Simulation summary

Within HSE06 with spin-orbit coupling, Cu2In2TeS3 (space group C2) is found to have an overall single-axis fraction of the VBM spin texture (HSE06) of 85 %, a CBM spin splitting (HSE06) of 7 meV, a HSE06 k-linear spin-splitting coefficient at the CBM of 0.50 eV Å, a proportion of Rashba-type spin texture at the CB edge calculated with HSE06 of 98 %, a HSE06 single-axis weight of the spin polarisation at the bottom of the conduction band of 64 % and an overall proportion of CBM spin polarization along one axis from HSE06 of 64 %.
Within DFT-HSE06, rhombohedral CdInSbTe (space group R3m, No. 160) is found to have a ΔHf of -0.39 eV/atom.
Within DFT-r2SCAN, monoclinic Zr8O2N3 (space group C2/m, No. 12) is found to have a modulus of elasticity in shear of 109 GPa and a tensile modulus of 274 GPa.
Within Boltzmann equation in r2SCAN, tetragonal Ag2InGaTe4 (space group I-4, No. 82) is found to have a coherence fraction κC/(κP + κC) at 300 K from r2SCAN BTE calculations of 4.60 %, a ratio of largest to smallest principal lattice thermal conductivity at 300 K from the phonon Boltzmann equation at the r²SCAN level of 1.03, a worst-direction phonon thermal conductivity kph at 300 K (Boltzmann transport, r2SCAN) of 1.64 W/m·K, a r2SCAN Boltzmann-equation mean phonon linewidth relative to frequency at 300 K of 4.01 % and an average lattice thermal conductivity at 300 K (r2SCAN) of 1.67 W/m·K.
Within DFT-r2SCAN, tetragonal AgCd2InS4 (space group I-42m, No. 121) is found to have a crystallographic density Dx of 4.78 g/cm³ and a cohesive energy of 3.09 eV/atom.
Within r2SCAN, with independent particles, monoclinic PrGaC (space group C2/m, No. 12) is found to have a thin-film extinction coefficient (k) at λ = 193 nm of 1.82, a thin-film refractive index (n) at λ = 193 nm of 1.57 and a thickness giving an optical density (OD) of 3 at a wavelength of 193 nm of 60 nm.
Within r2SCAN with independent particles and HSE06's gap, at long wavelengths, monoclinic indium tantalate (gap: HSE06, wavelength: 589, thickness: 500) is found to have a static refractive index in the independent-particle approximation of 2.06 and a static birefringence Δn (IPA) of 0.062.
orthorhombic Nd11Ru4In9 (space group Cmmm, No. 65) was studied in DFT-r2SCAN, where its modulus of elasticity in shear equals 27 GPa and its tensile modulus equals 71 GPa.